Calculated properties

CsGeClI2 [Pmmm] by GGA-PBE → average volume per atom 39.1 Å^3/atom
Na₆SbBi [P-6m2, No. 187] by PBE+D3(BJ) → average volume per atom 28.8 Å^3/atom